Calculated properties

gaseous SnCl3(OAc) (name: (acetato)trichlorotin) was studied in ωB97X-D3(BJ), where its min ∠Cl-Sn-O equals 90 degrees, its largest Cl–Sn–O bond angle equals 154 degrees and its O–Sn–O angle equals 60 degrees.